Simulation summary

DFT-PBEsol gives BiAlO3 [R3m] a volume per atom of 11.1 A^3/atom.

PBE+D3(BJ) gives Ga2TeSe [R3m] (-1.5% biaxial strain in the (0001) plane) a volume per atom of 26.6 A^3/atom.

PET-OMat-S (machine-learned potential) gives ZnSnO3 (zinc metastannate) [Pnma] a volume per atom of 11.5 A^3/atom.

DFT-PBEsol predicts that CuH2OCl [Cmcm] has a volume per atom of 11.5 A^3/atom.

DFT-PBE gives NbWMo [P3m1] (at 6 GPa) a volume per atom of 16.1 A^3/atom.

DFT-PBEsol gives Sr2HfPbO6 [Pmm2] a volume per atom of 14.5 A^3/atom.

RPBE predicts that Pt3Ni3Pb2 [P-4m2] has a volume per atom of 16.3 A^3/atom.

GFN1-xTB (tight binding) gives NaTi3Se6 [P-3m1] (remark: doubtful: it relaxed to a cell whose proportions differ from the given one's by over 8%) a volume per atom of 18.0 A^3/atom.

PET-OMAD-S (machine-learned potential) predicts that GaAl2BN4 [Pm] has a volume per atom of 9.5 A^3/atom.

GFN1-xTB (tight binding) gives Al4PAs3 [R3m] (+1.5% biaxial strain in the (0001) plane) a volume per atom of 22.0 A^3/atom.

MACE-MPA-0 (machine-learned potential) predicts that GaSbO4 [P3121] has a volume per atom of 16.1 A^3/atom.

DFT-PBEsol gives Sc3AlB [Pm-3m] (at 6 GPa) a volume per atom of 18.3 A^3/atom.